Simulation summary

r2SCAN+rVV10 gives Y$_{4}$SbTe$_{2}$Se (P2/m) a resistivity × MFP, worst axis of 30.3 ×10⁻¹⁶ Ω m².

r²SCAN gives TaPd$_{8}$Au$_{2}$ intermetallic (C2/m) an ε″ (interband, 0.5 eV) of 83, an ε″ (interband, 0.75 eV) of 66, an ε″ (interband, 1 eV) of 61, an ε″ (interband, 1.25 eV) of 56, an ε″ (interband, 1.5 eV) of 44 and an ε″ (interband, 2 eV) of 28.